Simulation summary

Compound; Space group; Theory; D(E) averaged from about 0.2 eV below to about 0.2 eV above EF [states/eV per atom]
BAl2P3; Immm, orthorhombic; DFT-r2SCAN; 0.348
intermetallic V4Nb; R-3m, rhombohedral; DFT (LDA); 1.722